dicalcium stannate (Ca2SnO4) (Imma), point defect Ca_i; r2SCAN with HSE06 band edges (remark: further charges may be stable); unpaired electrons (charge +2) 0.00; unpaired electrons (charge +1) 1
dimagnesium titanate (Mg2TiO4) (P4122), point defect V_Ti; r2SCAN with HSE06 band edges; unpaired electrons (charge +2) 2
triclinic La2W2O9, point defect La_W, on the 2i (0.34, 0.35, 0.8) site; r2SCAN with HSE06 band edges; unpaired electrons (charge -1) 2
monazite-type lanthanum orthovanadate, point defect Vac_V; r2SCAN with HSE06 band edges; unpaired electrons (charge +3) 2
SrIn2Se4 (Fddd), point defect In_Se, Wyckoff position 32h (0.02, 0.25, 0.59); r2SCAN+rVV10 with HSE06 band edges; unpaired electrons (charge +2) 1
monoclinic yttrium orthoniobate, point defect V_Nb; r2SCAN with HSE06 band edges; unpaired electrons (charge +3) 2
BaGa2Si2O8 (C2/c), point defect H_i; r2SCAN with HSE06 band edges; unpaired electrons (charge +1) 0.00; unpaired electrons (charge 0) 1; unpaired electrons (charge -1) 0.00
V2O3(SeO4)2 (C2/c), point defect Vac_V; r2SCAN with HSE06 band edges; unpaired electrons (charge +3) 2
β-YPS (C2/m), point defect O_i; r2SCAN with HSE06 band edges (remark: further charges may be stable); unpaired electrons (charge +2) 2; unpaired electrons (charge 0) 0.00; unpaired electrons (charge -2) 0.00
B1 baria, point defect C_O; r2SCAN with HSE06 band edges (remark: further charges may be stable); unpaired electrons (charge +2) 2
La3InO6 (Cmc21), Ni on In's site; r2SCAN with HSE06 band edges; unpaired electrons (charge +3) 0.00
Ca2MgO3 (P-3m1), Co on Mg's site; r2SCAN with HSE06 band edges; unpaired electrons (charge +3) 2
La2GaN3 (C2/c), point defect N_Ga; r2SCAN with HSE06 band edges (remark: further charges may be stable); unpaired electrons (charge +3) 1; unpaired electrons (charge -3) 1
As2TeSe2 (C2/m), point defect Sn_As, on the 4i (0.12, 0, 0.43) site; r2SCAN+rVV10 with HSE06 band edges; unpaired electrons (charge +1) 0.00